Formula & Space group & System & Functional & Workfunction [eV] \\
\hline
ZrSnSe4 & C2/m & sheet, 2 layers & LDA & 6.03 \\
Ta3CN2 & Amm2 & (010) surface, 9.0 Å film & GGA-PBEsol & 4.66 \\
WAlN$_{2}$ (tungsten aluminum nitride) & No. 156 & (11$\bar{2}$0) face, 8.9 Å film & GGA-PBEsol & 3.70 \\
Fe-Co-Ni compound Fe$_{2}$CoNi & No. 47 & (110) face, 6.1 Å film & r²SCAN & 4.98 \\